Computed values

Formula	System	Functional	Remark	¹⁷O A_iso [MHz]	Anisotropic ¹⁷O hyperfine coupling constant b (A∥ = a + 2b) [MHz]
baddeleyite-type hafnium(IV) oxide	nitrogen at the oxygen position neighboring titanium at the hafnium position, charge 0, spin 1/2, on the O site with 3 Hf at a mean 2.08 Å, about C1 symmetry, nucleus: O with 3 Hf at 2.04 to 2.14 Å, 2.8 Å from the atom with the most spin	r2SCAN on HSE06 geometries	this charge is never the stable one; in a test radical the isotropic part was over 25% off the all-electron value	-7.71	-4.73